{"compound": "rhombohedral ordered Mg0.4Zn0.6S", "space_group": "R3m", "method": "DFT (PBEsol)", "computed band gap E_g [eV]": 2.3}